[rigid-ion Morse (force field)] tetragonal ordered Si0.5Ge0.5O2 (No. 82) (remark: doubtful): V/N = 18.9 Å³/atom
[GLLB-SC] orthorhombic Zn3Hg2MgTe6 (No. 25): harmonic mean of the directional hole effective masses = 0.198 m0
[RPA@r²SCAN] CrVO4-type gallium(III) phosphate (No. 63): formation energy per atom = -2.28 eV per atom; vs measured: GaPO4 (trigonal, P3121): formation enthalpy = -1413 kJ/mol, or -2.441 eV/atom
[r²SCAN] orthorhombic Zn5Ag (No. 65), +2.4% (001) biaxial strain: V/N = 14.8 Å³/atom